First-principles data

Q: What does r²SCAN give for Rh4H3 (Fd-3m)?
A: The formation energy from the elements is 0.07 eV per atom.